DFT results

formula; space group; functional; result
orthorhombic Al2SrSi2; Pnma; r²SCAN; "reflectance at 450 nm 57 %; reflectance at 550 nm 52 %; reflectance at 633 nm 51 %; reflectance at 650 nm 51 %"
tetragonal RhPbNaF6; P42nm; r²SCAN; "convex hull distance ΔE_hull 42 meV/atom; energy of cohesion 3.95 eV/atom; ρ 5.30 g/cm³; formation energy with SOC -2.286 eV/atom"
triclinic Mn3F8·12H2O; P-1; r2SCAN+U+rVV10; "mean net atomic charge of Mn from Bader analysis 1.89 e; mean net atomic charge of O from Bader analysis -1.28 e; mean net atomic charge of H from Bader analysis 0.65 e; mean net atomic charge of F from Bader analysis -0.73 e"
hexagonal Bi2IrZr3Hf3; P-62m; r²SCAN; "L* value 78; colour parameter a* -1; b* coordinate in CIELAB colour space 6; C* 6"
tetragonal Ga2ZnNi5; I4/mmm; r²SCAN; "width of the hyperbolic region 0.00 eV; average interband dielectric loss factor ε″ over the 800–2500 nm band 32"
orthorhombic C6H14Cl4N4; Pnnm; HSE06; calculated VBM–CBM gap 5.0 eV
monoclinic UPb2Rb3S6; C2/m; r2SCAN+rVV10; μ_0M_s 0.034 T
Cs2NpTa3O12; R-3m; r2SCAN shifted to the HSE06 gap; "n(E ⊥ c) at 589 nm 2.16; index of refraction for c-polarized light (589 nm) 2.17"